{"compound": "monoclinic BiMg2P3Si2", "space_group": "C2", "method": "r2SCAN", "conduction-band effective mass [m_e]": 0.31}